DFT results

According to the study of adsorption in HSE06 (starting from r2SCAN's structures), the (041) face of La-Pd-Cu compound La₂Pd₄Cu₃ (space group Cmce) has a H adsorption energy (HSE06) of -0.62 eV, a HSE06 adsorption energy of CO of -1.296 eV and a HSE06-calculated ΔE_H* − ΔE_CO* of 0.68 eV.

At the the study of adsorption in HSE06 (starting from r2SCAN's structures) level, the (110) face of zinc-blende Ge₀.₅Si₀.₅ shows a H adsorption energy (HSE06) of -0.46 eV.

According to the study of adsorption in HSE06 (starting from r2SCAN's structures), the (0001) face of ScHfN (scandium hafnium nitride) (space group P3m1) (remark: on one of two sides that nearly tie) has a H adsorption energy (HSE06) of -1.513 eV.

At the the study of adsorption in HSE06 (starting from r2SCAN's structures) level, the (0001) face of Li₂Cd₃O₄ (lithium cadmium oxide) (space group R-3m) (remark: at this coverage) shows a H adsorption energy (HSE06) of 0.13 eV.

At the the study of adsorption in HSE06 (starting from r2SCAN's structures) level, the (010) face of ordered CdTe₀.₂₅Se₀.₇₅ (space group Pmm2) (remark: at this coverage) shows a H adsorption energy (HSE06) of 0.82 eV.

At the the study of adsorption in HSE06 (starting from r2SCAN's structures) level, the (111) surface of MgRh3 (space group Pm-3m) shows a H adsorption energy (HSE06) of -0.838 eV.

According to the study of adsorption in HSE06 (starting from r2SCAN's structures), the (10-10) face of Zr₂GaC (zirconium gallium carbide) (space group P6₃/mmc) has a H adsorption energy (HSE06) of -0.841 eV.

According to the study of adsorption in HSE06 (starting from r2SCAN's structures), the (0001) surface of RuIr2Si2 (space group P-3m1) has a H adsorption energy (HSE06) of -0.483 eV.

According to the study of adsorption in HSE06 (starting from r2SCAN+rVV10's structures), the (001) surface of La2SnTe (space group C2/c) has a H adsorption energy (HSE06) of -0.15 eV.

According to the study of adsorption in HSE06 (starting from r2SCAN's structures), the (20-1) face of Rh-Pt-Bi compound RhPt₂Bi₄ (space group C2/m) has a H adsorption energy (HSE06) of -0.02 eV, a S adsorption energy (HSE06) of 0.11 eV and a HSE06 adsorption energy difference ΔE_H* − ΔE_S* of -0.13 eV.

According to the study of adsorption in HSE06 (starting from r2SCAN's structures), the (11-20) face of Cd₂Al₂O₅ (cadmium aluminum oxide) (space group R3m) (remark: at this coverage) has a H adsorption energy (HSE06) of -0.86 eV.

At the the study of adsorption in HSE06 (starting from r2SCAN's structures) level, the (213) face of Cr₅B₃ (chromium boride) (space group I4/mcm) shows a H adsorption energy (HSE06) of -1.13 eV.

At the the study of adsorption in HSE06 (starting from r2SCAN+rVV10's structures) level, the (001) surface of anti-Ruddlesden-Popper Ca4Sb2O (space group I4/mmm) (remark: at this coverage) shows a H adsorption energy (HSE06) of 1.35 eV.

According to the study of adsorption in HSE06 (starting from r2SCAN's structures), the (001) face of Ti-Mo compound TiMo₇ (space group P4/mmm) (remark: on one of two sides that nearly tie) has a H adsorption energy (HSE06) of -1.02 eV.

According to the study of adsorption in HSE06 (starting from r2SCAN's structures), the (001) face of Rh₄SiAs₃ (space group Pm) (remark: on one of two sides that nearly tie) has a H adsorption energy (HSE06) of -0.286 eV and a HSE06-calculated ΔE_H* − ΔE_CO* of 0.68 eV.

According to the study of adsorption in HSE06 (starting from r2SCAN's structures), the (110) face of ordered In₀.₅Ga₀.₅N (space group Pmc2₁) has a H adsorption energy (HSE06) of -1.31 eV.